Computed values

1. ordered PbHf0.5Ti0.5O3 [R3]: r2SCAN meta-GGA formation enthalpy -2.6 eV atom⁻¹
2. ReB2-type tungsten diboride [P63/mmc], no spin: r2SCAN meta-GGA formation enthalpy -0.4 eV atom⁻¹
3. B4OSc3 [Imm2]: r2SCAN meta-GGA formation enthalpy -1.2 eV atom⁻¹
4. BeNa2Se2 [Ibam]: r2SCAN+rVV10 formation enthalpy -1.1 eV atom⁻¹
5. ordered CuSn0.5Si0.5S2 [P3121]: r2SCANh formation enthalpy -0.5 eV atom⁻¹
6. CuInP4 [F222]: r2SCAN meta-GGA formation enthalpy -0.1 eV atom⁻¹
7. KTi2F6 [Fm-3m]: r2SCAN meta-GGA formation enthalpy -3.4 eV atom⁻¹
8. tritin tetraoxide [P21/c]: HSEsol formation enthalpy -1.5 eV atom⁻¹